Calculated properties

## InGaAl3Sb5 [Cm, monoclinic]
PET-OMat-S+D3(BJ) (machine-learned potential) results
lowest optical phonon at the zone centre (negative if imaginary): 37.84 cm⁻¹

## MgLa2N2 [I4/mmm], (100) surface, 9.3 Å film
DFT-r2SCAN results
surface energy: 1.2 J/m²

## Pd2SnTe3Se3 [Cm, monoclinic], neutral point defect Pd_{Se} (next to 3 Pd), 27-atom simulation cell
HSE03 results
remark: doubtful
density of states within about 0.4 eV of the Fermi level: 0.369 states/eV per atom

## LuCo2Ge2 [I4/mmm], Ga substituting for Ge, 1 in 10
DFT-r2SCAN results
lattice constant a: 3.886 Å
lattice constant c: 9.968 Å
mean distance from the doped site to its 5 nearest neighbours: 2.362 Å
change in volume per atom: 0.189 %